rocksalt scandium monosulphide (Fm-3m), (110) facet, slab thickness = 7.3 Å
functional: optB86b-vdW
WF: 3.35 eV

Hf2CrCN2 (P3m1), (11-20) facet, slab thickness = 4.8 Å
functional: PBEsol
average nearest-neighbor distance: 2.026 Å
film thickness measured between the outermost atomic centers: 3.258 Å
minimum atomic pair distance r_min: 1.805 Å

Bi2Hg3S2Cl8 (C2/m)
functional: rVV10
bulk modulus B0: 31 GPa

Ni6Pt (C2/m)
functional: LDA
length of lattice vector a: 10.61 Å
lattice constant b: 2.532 Å
cell length c: 6.047 Å
mass density: 11.99 g cm⁻³
average nearest-neighbor distance: 2.419 Å
β (conventional cell): 111.1 degrees

AlTlSSe (R3m), (11-20) facet, slab thickness = 5.5 Å
functional: PET-OMAD-S (machine-learned potential)
γ_surf: 0.30 J/m2

GaAl2P3 (Imm2), (010) surface, 17.4 Å film
functional: PBEsol
ionization energy: 5.54 eV

hexagonal zinc monosulfide
functional: PBE
calculated energy band gap: 2.08 eV
experimental value: band gap = 3.91 eV (2H, 2 K, gap at Gamma)

ordered WSe1.75S0.25 (R3m), 2D sheet, 2 monolayers
functional: r2SCAN+D3(BJ)
average electron effective mass: 0.40 m0

Hf3Zr2S3Se7 (P3m1), neutral Se-on-S antisite (site 3 of 3), 45-atom cell, from the pure elements
functional: r2SCAN
remark: doubtful: it includes the strain energy of another functional's geometry
formation energy E_f: 0.43 eV

YSiGeTaO8 (I-4)
functional: PBEsol
elastic-constant Debye temperature TD: 533.1 K

beta-quartz germanium(IV) oxide
functional: rSCAN
average electron effective mass: 0.39 m0

Cu3Co (Pm-3m), (111) facet, slab thickness = 4.1 Å
functional: PBE
remark: doubtful: it includes the strain energy of another functional's geometry
γ_surf: 1.42 J/m2

Y3ScCu4 (Im-3m)
functional: PET-MAD-S 1.6 (machine-learned potential)
ΔEf: -0.23 eV atom⁻¹

ditantalum pentoxide (Pmmn)
functional: PBE
calculated energy band gap: 2.31 eV
experimental value: Ta2O5 (phase not stated): band gap = 4.0 eV (n-type)

MoSi2C3 (Imm2), (010) facet, slab thickness = 4.8 Å
functional: r2SCAN
WF: 5.39 eV

ordered Ge0.25Si0.75 (P3m1), Mg atom occupying a Si lattice site (next to 1 Ge and 3 Si), sublattice concentration 1/27
functional: MACE-MPA-0 (machine-learned potential)
ΔE_sub: 1.25 eV